Computed values

orthorhombic MnNbO4 in Cmmm
functional: MACE-MPA-0 (machine-learned potential)
remark: not the ground state
VRH shear modulus G: 66.15 GPa
Young's modulus (Voigt–Reuss–Hill average): 174.0 GPa
Poisson's ratio (Voigt–Reuss–Hill average): 0.316
longitudinal sound velocity vl (polycrystalline): 7.058 km/s
transverse wave speed cT in a polycrystalline solid: 3.664 km/s
Debye temperature from elastic constants: 534.8 K